First-principles data

crystal; space group; case; method; remark; result
amorphous gallium zinc oxide with an atomic Ga:Zn ratio of 1:2; -; O atom (bonded to 2 Ga and 1 Zn at 1.86 to 1.96 Å) (the lower in coupling of 2 such), undefected host, quenched structure no. 5; r²SCAN with semicore states; "such values missed their lab check; a learned potential made the glass"; ¹⁷O NMR quadrupolar coupling parameter C_Q 4.86 MHz
amorphous In-Ga oxide (In:Ga = 1:2); -; O atom (neighbours Ga at 1.97 Å (which has 5 O), In at 2.15 Å (5 O), Ga at 2.15 Å (6 O), In at 2.28 Å (6 O)), defect-free, quenched sample 1, 1 eV broadening, energy scale calibrated to ZnO's measured peak; LAK with a full core hole on r²SCAN geometries; "such values missed their lab check; a learned potential made the glass"; "leading-edge position of the O K-edge XAS at σ_abs = 0.25 Mb 532.16 eV; O K-edge XAS intensity-weighted average energy (IWAE, 528–548 eV) 538.12 eV; oxygen K-edge absorption peak energy (1st of 4 peaks) 533.7 eV; O K-edge XAS peak position (peak 2 of 4) 535.5 eV; position of the 3rd of 4 oxygen K-edge X-ray absorption peaks 539.5 eV; E_peak (O K-edge XAS, peak 4 of 4) 542.3 eV"
amorphous In-Ga oxide (In:Ga = 2:1); -; "Ga atom (with a share of the trapped electrons; neighbours O at 1.90, 1.96, 2.02 and 2.07 Å; nearest metal In at 2.71 Å; 4.5 Å from the defect) at interstitial H (charge -1; as a hydroxyl; nearest metals Ga at 2.3 Å, Ga at 2.4 Å, In at 2.6 Å, In at 2.8 Å and Ga at 3.0 Å)"; r²SCAN; "such values missed their lab check; a learned potential made the glass; it may ionize in a larger cell; metals trap two of the electrons, and in HSE06 such forms are almost never as stable as charge +1; includes a lasting rearrangement of the glass"; "⁷¹Ga quadrupolar coupling constant C_Q 5.5 MHz; EFG asymmetry parameter η 0.28"
monoclinic ZrO2; P21/c; Sb on Zr's site, net spin 1 μB at charge 0 and 0 μB at charge -1; DD-r²SCAN; "one charge is never the lowest (negative U); such values missed their lab check"; emission FWHM at 0 K for electron capture in charge state 0 0.58 eV
Ga vacancy with 3 added H near the amorphous Al2O3/amorphous InGaZnO4 interface; -; 2.2 Å from interface 1 on the amorphous InGaZnO4 side; HISS; "one site in one model; includes a wider rearrangement of the stack; an unsure charge correction; not checked against measurements"; binding energy against dissociation into 3 free H atoms (positive = bound), at EF = EV of amorphous InGaZnO4 14.87 eV
surface reaction Si3H8* → SiH3SiH2* + SiH3* on C54 TiSi2(131) (Si/Ti termination, a < b < c setting); -; -; harmonic transition-state theory on r²SCAN+rVV10//rev-vdW-DF2; "the same calculation in rev-vdW-DF2 missed its lab check on barriers; it probably has a faster way to split; only an estimate, as no saddle converged"; "log10 of the forward rate constant in s⁻¹ at 200 °C 10.3; log10 of the forward rate constant in s⁻¹ at 300 °C 10.8; log10 of the forward rate constant in s⁻¹ at 400 °C 11.1; log10 of the reactive sticking probability at 300 °C 0.0"
monoclinic hafnium dioxide; -; O–Nb complex (O_i–Nb_Hf), charge -2, spin 1/2, about C1 symmetry, nucleus: Nb with 8 O at 2.03 to 2.37 Å, part of the defect and with the most spin; DD-PBE0 on HSE06 geometries; not checked against measurements; ⁹³Nb NQCC 79.2 MHz
TaI5 adsorbate on Si-terminated TaSi2(10-12) bearing 6.5 I atoms nm⁻²; -; 1.53 nm² surface supercell; optB88-vdW//rev-vdW-DF2; "the same calculation in rev-vdW-DF2 missed its lab check on clean surfaces; the surface itself rearranges; an adsorbed state may be short-lived; it may split as it lands; the search may have missed a lower arrangement of the layer"; adsorption energy E_ads (negative = bound) -0.94 eV
(Be, Ti) co-doped layered hexagonal GaN with 4.17% Be and 4.17% Ti on the cation sites, layers held flat; -; zero external stress, random alloy modelled by one Ga44Be2Ti2N48 SQS; r²SCAN+rVV10; not checked against measurements; E − Ewz 435.3 meV per formula unit
hydroxylated α-Al2O3(0001) slab carrying 15.3 bridging OH groups per square nanometer of surface; -; "Al atom (in AlBr2; bonded to 2 Br, and to 3 O of the surface) of the adsorbed product of the step O-H* + AlBr3 → O-AlBr2* + HBr, 0.73 nm⁻² coverage"; HSE06 ΔSCF on r²SCAN+rVV10 geometries; "its lab check passed, but had no case like this; the product may have lower forms"; Al 2p3/2 relative binding energy (substrate line set to zero) 1.17 eV
gas-phase dissociative ionization e⁻ + GeMe(NMe2) → GeMe + NMe2⁺ (rearranged) + 2 e⁻; -; -; ωB97M-V//ωB97X-D3(BJ); not checked against measurements; reaction threshold energy from thermochemistry at 0 K 9.00 eV
elementary step CH2CHCH* → CH2CCH* + H* on RhAl(110) (Al/Rh termination, Al(CH3) precoverage 5.9 nm⁻²); -; 1.01 nm² surface supercell; rev-vdW-DF2; "this method missed its lab check on clean surfaces' barriers; the barrier may be far too high, as the path may not begin at the reactant's lowest pose; the layer rearranges into a higher form than its reference, and a lower one may exist; only an estimate, as no saddle converged"; change in transition-state energy from the clean surface, with both energies relative to the gas 1.96 eV
hydroxylated wurtzite ZnO(10-10), with 3.0 terminal OH, 3.0 bridging OH and 3.0 H2O per nm²; -; "surface O atom (bonded to Zn, and to W of the adsorbate; 0.2 Å above the adsorbate-free surface's top heavy atom) beside the adsorbed product of the step O-H* + WF6 → O-WF5* + HF, coverage 0.75 per nm²"; r²SCAN on r²SCAN+rVV10 geometries; the product may have lower forms; ground-state Bader charge of O -1.01 e
amorphous indium zinc oxide with an atomic In:Zn ratio of 1:5; -; "O atom (bonded to 4 Zn; 3.02 Å from the defect) at an O vacancy (charge 0; the missing O was bonded to 1 In and 3 Zn; nearest metals Zn at 1.7 Å, Zn at 1.9 Å, Zn at 2.0 Å, In at 2.6 Å and Zn at 3.1 Å)"; r²SCAN; "such values missed their lab check; a learned potential made the glass; it may ionize in a larger cell"; "¹⁷O NMR quadrupolar coupling parameter C_Q 2.77 MHz; EFG asymmetry parameter η 0.39"
reaction CH3OH* → CH3* + OH* on Ru(0001) precovered with 1.3 dmpd per nm²; -; 1.59 nm² cell, dmpd: 2,4-dimethylpentadienyl; harmonic transition-state theory on RPBE//rev-vdW-DF2; a structure isn't fully relaxed; "log10 of the forward rate constant in s⁻¹ at 200 °C 0.2; log10 of the forward rate constant in s⁻¹ at 300 °C 2.8; log10 of the forward rate constant in s⁻¹ at 400 °C 4.6; log10 of the site-normalized backward rate constant in s⁻¹ at unit coverages, 300 °C -2.0; log10 of the probability of reaction per impinging gas molecule at 300 °C, provided the layer does not block it -14.3"
hexagonal gallium(III) nitride; -; F–Li complex (F_i–Li_Ga), charge -1, atom: Li with 1 F at 1.75 Å, 3 N at 1.95 to 2.03 Å and 3 Ga at 2.66 to 2.72 Å, part of the defect; PBEsol ΔSCF on r²SCAN geometries; such values missed their lab check, which had only other elements; Li 1s XPS chemical shift vs. Li on the Ga site (q = -2) 0.87 eV
amorphous In2O3; -; "In atom (bonded to 6 O; 3.08 Å from the defect) at an O vacancy with one H 2.8 Å away (charge -1; as H on metal; the missing O was bonded to 4 In; the metals nearest to the vacant site are In at 1.8 Å, In at 2.1 Å, In at 2.1 Å, In at 2.6 Å and In at 3.7 Å)"; r²SCAN; "such values missed their lab check, which had only other elements; a learned potential made the glass; it may ionize in a larger cell; metals trap two of the electrons, and in HSE06 such forms are almost never as stable as charge +1; the sign means little, as η is near 1"; "¹¹⁵In C_Q 170 MHz; EFG asymmetry parameter η 0.97"
Co monomer on Cu(100) with a quarter of the first-layer atoms replaced by Bi; -; -; PBEsol; "the same calculation in r2SCAN+rVV10 missed its lab check on metal adatoms; the adatom is metastable, as it's lower once it enters or rearranges the surface; the added element's arrangement is assumed"; E_ads (vs. isolated atom, negative = bound) -3.259 eV
CuAl2; I4/mcm; randomly placed Ar atoms on Al sites, 2.9 per 100 lattice sites, or 4% of the Al sites; LDA on PBEsol geometries; many defects may have changed form on relaxing; g(EF), electronic density of states per atom at the Fermi level 0.33 states/(eV atom)
rutile titania; P4_2/mnm; Cr substituting for Ti (Cr_Ti), q = +1, S = 1/2, approximately C1 symmetry; HSE06; -; "net spin magnetization summed over all Cr sites 1.15 electrons; net spin magnetization summed over all O sites -0.19 electrons; net spin magnetization summed over all Ti sites 0.04 electrons"
Au at the coincidence-lattice interface between Cu(111) and Si-terminated 3C-SiC(111); -; minimum-energy site, areal solute density 1/0.72 nm⁻², commensurate 13:9 surface cells, θ = 13.9°, ε(SiC) = -1.4%, -1.4%; r²SCAN; an idealized interface, with no sites tried inside the SiC; "shortest Au-Si distance from the solute 2.37 Å; shortest Au-Cu distance from the solute 2.59 Å; Bader charge on the Au solute atom -0.92 e; local magnetic moment of the Au solute from Hirshfeld analysis 0.00 μB; Au solute Voronoi volume 13.1 Å^3"
amorphous gallium zinc oxide with an atomic Ga:Zn ratio of 1:1; -; "Zn atom (bonded to 3 O and 1 H; to 4 O without the defect; 1.94 Å from the defect) at an O vacancy holding one H (charge +1; as H on metal; the missing O was bonded to 2 Ga and 1 Zn; nearest metals Ga at 1.8 Å, Zn at 2.1 Å, Ga at 2.8 Å, Zn at 2.9 Å and Ga at 3.2 Å)"; r²SCAN; "not checked against measurements; a learned potential made the glass; without the cell's charged background, about 0.2 eV higher per unit of positive charge; with the core hole its sign may differ"; "Zn 1s BE shift (initial state only) vs. mean Zn BE of the defect-free film 0.94 eV; initial-state chemical shift of the Zn 1s XPS binding energy from the same atom's defect-free value 0.76 eV"
beta-trisilicon tetranitride; -; Rh substituting for Si (Rh_Si), charge 0, spin 1/2, about Cs symmetry, nucleus: N with 2 Si at 1.73 Å and 1 Rh at 2.00 Å, 2.0 Å from the atom with the most spin; HSE06; -; "smallest-magnitude principal value of the ¹⁴N hyperfine tensor -2.09 MHz; intermediate-magnitude principal value of the ¹⁴N hyperfine tensor -3.22 MHz; A(¹⁴N) principal value (largest in magnitude) 7.89 MHz; core spin-polarisation contribution to the ¹⁴N Fermi contact term -2.80 MHz"
monoclinic HfO2(001) on amorphous SiO2; -; "Hf atom (bonded to 7 O at 2.00 to 2.80 Å; 4.0 Å from the defect's centre; 1.5 Å into the monoclinic HfO2 from the interface) at an O vacancy with added N (charge +3; 0.6 Å into the amorphous SiO2 from the interface) in a stack"; r²SCAN ΔSCF on HSE06 geometries; "atoms' shifts narrowly missed their lab check; one small model of the interface; includes a wider rearrangement of the stack; atoms move off their sites; the atoms were relaxed in a higher electronic state; the frozen core made Hf's shifts 21% too large in test molecules"; Hf 4f core-level shift relative to the mean binding energy inside the defect-free monoclinic HfO2 1.17 eV
amorphous In-Ga-Zn oxide (In:Ga:Zn = 1:3:6); -; "Zn atom (neighbours O at 1.95, 1.96 and 2.20 Å; H at 1.56 Å; nearest metal Zn at 2.73 Å; 1.56 Å from the defect) at an O vacancy holding one H (charge 0; as H on metal; the missing O was bonded to 1 Ga and 3 Zn; nearest metals Zn at 1.5 Å, Zn at 1.9 Å, Zn at 2.3 Å, Ga at 2.5 Å and In at 3.6 Å)"; HSE06 on r²SCAN geometries; "not checked against measurements; a learned potential made the glass; it may ionize in a larger cell; the isotropic part lacks core polarization; this form is never the stable one in HSE06"; "⁶⁷Zn Fermi contact coupling constant 72.6 MHz; smallest-magnitude principal component of the zinc-67 hyperfine interaction 70.3 MHz; intermediate-magnitude principal value of the ⁶⁷Zn hyperfine tensor 70.4 MHz; largest-magnitude principal component of the zinc-67 hyperfine interaction 77.0 MHz"
atomic Al adsorbed on Al-terminated Al3Ti(110) precovered with 5.7 Al(CH3) per nm²; -; 1.4 nm² surface supercell; optB88-vdW//rev-vdW-DF2; "the same calculation in rev-vdW-DF2 missed its lab check on clean surfaces; the layer rearranges into a lower form than its reference; the search may have missed a lower arrangement of the layer"; "formation energy relative to the Al bulk phase -0.19 eV; adsorption energy relative to that on the clean surface (positive = destabilized) -0.19 eV"
Cd-substituted 4H-SiC (P63mc, 6.25% of C atoms replaced, dopant density 3.0×10²¹ cm⁻³); -; charge-neutral periodic doping, hexagonal site bonded to 4 silicon atoms, cell fixed to the undoped r2SCAN lattice, dopant site symmetry 3m, no spin-orbit interaction; TASK on r²SCAN geometries; "not checked against measurements; the structure may be peculiar to so small a cell; another form is close in energy, and other methods may prefer it"; "calculated mean energy of the third-lowest impurity band in the gap (above the valence band edge) 3.16 eV; calculated bottom of the third-lowest impurity band in the gap (above the valence band edge) 2.75 eV; calculated top of the third-lowest impurity band in the gap (above the valence band edge) 3.82 eV; filling of the third-lowest impurity band in the gap 0.0 %; share on Cd of the third-lowest impurity band in the gap 28 %; share on Cd's neighbors of the third-lowest impurity band in the gap 27 %"
gaseous NiF(iPr-amd); -; name: (N,N'-diisopropylacetamidinato)fluoronickel; G0W0@ωB97X-D3(BJ)//ωB97X-D3(BJ); not checked against measurements; "electron binding energy of occupied level 31, numbered downward from the highest with degenerate levels taken together 14.9 eV; electron binding energy of occupied level 32, numbered downward from the highest with degenerate levels taken together 15.1 eV; electron binding energy of occupied level 33, numbered downward from the highest with degenerate levels taken together 15.2 eV; electron binding energy of occupied level 34, numbered downward from the highest with degenerate levels taken together 15.4 eV; electron binding energy of occupied level 35, numbered downward from the highest with degenerate levels taken together 15.6 eV; electron binding energy of occupied level 36, numbered downward from the highest with degenerate levels taken together 15.7 eV"
Se-substituted beta-Ga2O3 (C2/m, O-site fraction 1.11%, dopant concentration 6.3×10²⁰ cm⁻³); -; neutral-dopant supercell, site adjacent to 3 Ga atoms (1 on tetrahedral sites), cell held at the pristine r2SCAN lattice, spin-orbit coupling omitted; LAK on r²SCAN geometries; "the same calculation in HSE06 missed its lab check; other states lie between the host-like edges"; calculated Eg(doped) − Eg(undoped), taken between host-like band edges 0.118 eV
gaseous Rh(OOH)Cl2; -; -; r²SCAN-D4//ωB97X-D3(BJ); a ground state's spin is unsure; singlet–triplet gap (ET − ES) -12.4 kJ/mol
(0001)-oriented wurtzite AlN between shorted (111)-oriented platinum electrodes; -; 8 cation planes thick, fcc Pt strained to fit the film, abrupt single-domain model, with 1/3 N added for each outermost cation at its top interface, polarized toward the top interface; RPBE on r²SCAN+rVV10 geometries; "not checked against measurements; an electrode reconstructed"; internal electric field along the film normal (positive along the polarization) -2.5 MV/cm
(101) surface of α-cristobalite SiO2 with 4.9 Q³ silanols/nm²; -; band of the O-H stretch of hydrogen-bonded OH bonded to Hf and Si (one mode per cell) at the reacting site before the step O-HfCl3* + HCOOH → O-HfCl2(O2CH)* + HCl (earlier: HfCl4 binds at O-H and loses Cl as HCl), 1.6 nm² supercell; PBEsol; -; average length of the stretching bonds 0.998 Å